We ran r²SCAN on the (0001) facet of BiZnF6 (P-31c) (top layer a half layer of Zn, then 3 F) and found that its out-of-plane displacement of outer zinc atoms (positive away from the slab centre) is -2.73 Å.